| compound | space group | case | theory | result |
|---|---|---|---|---|
| Ti2FeCoO6 | R3 | - | PBE | net moment 0.7 μB per atom |
| tetragonal SnP (100) | - | t_film = 7.6 Å | PBEsol | density of states within about 0.2 eV of the Fermi level 0.443 states/eV per atom |
| B20 MnSi (001) | P2_13, cubic | t_film = 4.5 Å | PBEsol | work function 4.5 eV |
| TaNbN2 | C2, monoclinic | - | LDA | volume 10 Å³ per atom |
| ZrTi2PtSi4 | Pm | - | PBEsol | lattice constant a 5.176 Å; lattice constant b 3.764 Å; lattice constant c 6.272 Å |
| PbSnS2 | R-3m | (10-10) surface, 7.3 Å film | PBEsol | electron affinity 4.3 eV |
| Ga7AlAs8 | Cm, monoclinic | neutral vacancy on the gallium sublattice (V_{Ga}) (site 1 of 5), simulation box of 32 atoms | PBE | mean outward shift of the defect site's first shell of neighbours -0.178 Å; largest shift of a host atom 0.234 Å |
| bcc Ta | - | - | PBE | density of states within about 0.4 eV of the Fermi level 1.292 states/eV per atom |
| ZrTiBr2 | P3m1 | sheet, 1 layer | LDA | density of states within about 0.2 eV of the Fermi level 0.603 states/eV per atom |
| Co2C (001) | Pnnm, orthorhombic | t_film = 7.1 Å | LDA | mean distance to the nearest neighbour 1.830 Å; distance between the film's outermost nuclei 5.674 Å; shortest distance between two atoms 1.786 Å |
| MnBi2Se2Te2 | R3m, rhombohedral | - | vdW-DF | calculated band gap 0.8 eV |
| GaAl2AsSb2 (010) | Imm2, orthorhombic | t_film = 12.7 Å | r2SCAN | ionization potential 5.0 eV |
| Fe2CoCu | Pmmm | (110) surface, 6.2 Å film | PBEsol | density of states within about 0.2 eV of the Fermi level 1.219 states/eV per atom; spin polarisation near the Fermi level -72.59 %; largest spin moment on one atom 2.793 μB |
| HfTa2Ge2Si4 | - | film, in (001) orientation,, roughly 13 angstroms thick, using the ordered phase's crystallographic axes | PBEsol | lattice constant a 4.871 Å; lattice constant b 8.412 Å; mean distance to the nearest neighbour 2.610 Å; height between the outermost atoms 11.42 Å |
| TaTi3Si4 | Pmmm, orthorhombic | tin at the silicon position (Sn_{Si}) (site 2 of 2), with 12.5% tin | r2SCAN | density of states within about 0.4 eV of the Fermi level 0.542 states/eV per atom |
| TiW (001) | P2_1/m, monoclinic | t_film = 15.4 Å | EAM (force field) | surface energy 1.6 J/m² |